## Mn6SiC2F6 (#162)
rev-vdW-DF2 results
density of electronic states g(E) within roughly 0.4 eV on either side of the Fermi level: 0.267 states/eV per atom
spin polarisation near the Fermi level: -36.24 %
maximum spin magnetic moment on a single atom: 2.986 Bohr magnetons

## AlPt2Ti (#123), (001)-plane biaxial strain: -3%, cell clamped out of plane
rev-vdW-DF2 results
remark: without LO-TO splitting
highest optical phonon frequency at Γ: 382 1/cm

## Co2VTa3 (#42), +1.5% strain along the [001] axis, no transverse cell relaxation
DFT-PBEsol results
density of electronic states g(E) within roughly 0.2 eV on either side of the Fermi level: 0.935 states/eV per atom
total energy per atom referenced to zero strain: 3.493 meV/atom
uniaxial tensile stress (negative in compression): 4.999 GPa

## ZnCaBaP2 (#36)
B1WC results
calculated E_g (direct): 1.507 eV

## CaRhSe3 (Cmcm), -1% biaxial strain in the (001) plane
DFT-r2SCAN results
longest Rh bond length in the first coordination shell: 2.511 Å
(001) out-of-plane strain: 0.745 %

## Zn4PbTe5 (#166), at 4 GPa
DFT-HSE06 results
calculated E_gap: 0.00 eV

## GaSc3N2 (#194)
TM results
density of electronic states g(E) within roughly 0.4 eV on either side of the Fermi level: 0.306 states/eV per atom

## GaMgB4 (#71)
DFT-r2SCAN results
density of electronic states g(E) within roughly 0.2 eV on either side of the Fermi level: 0.163 states/eV per atom